Calculated properties

Task: estimate the r2SCAN result for CoNiCuIn in F-43m, cubic.
Answer: density of states within about 0.2 eV of the Fermi level 0.630 states/eV per atom, mean Fermi velocity 5.537 10⁵ m/s, spin polarisation near the Fermi level -44.37 % and largest spin moment on one atom 1.767 μB